Computed values

crystal, space group, case, functional, remark, minimum first-shell coordination distance d_min of Sr [Å]
SrTiO3, P4mm, +1.6% biaxial strain in the (001) plane, DFT-PBEsol, doubtful, 2.749